DFT results

formula	space group	method	electronic density of states near the Fermi level (within about 0.2 eV) [states/eV per atom]
Al5Cu4Rh	C2/m	LDA	0.279